First-principles data

PBE0-D3(BJ)/SMD//B3LYP-D4 with no outer waters predicts that the aqueous conversion of [Co(C2H7NO)(H2O)4]²⁺ (octahedral, quartet, ligand bound by 1 alcohol OH and 1 amine N, protonated at coordinated alcohol O) to [Co(C2H7NO)(H2O)3]²⁺ (trigonal bipyramidal, quartet, ligand bound by 1 alcohol OH and 1 amine N, protonated at coordinated alcohol O) (balanced by liquid water; ligand, in any protonation state: ethanolamine) (remark: not checked against measurements) has a standard-state Gibbs free energy change (25 °C) of 16.7 kJ mol⁻¹.